[DFT (PBEsol)] CdHg4Se5 (I-4m2): lattice parameter along the a axis = 4.338 Å, cell length c = 30.50 Å, volumetric mass density = 7.577 g/cm3, mean nearest-neighbour distance = 2.649 Å
[r2SCAN+D3(BJ)] ZrSnPtS6 (#156): lattice parameter along the a axis = 3.620 Å, cell length c = 16.95 Å, volumetric mass density = 5.157 g/cm3, mean nearest-neighbour distance = 2.505 Å, smallest first-neighbour distance of zirconium = 2.552 Å, maximum distance from Zr to its first-shell neighbors = 2.552 Å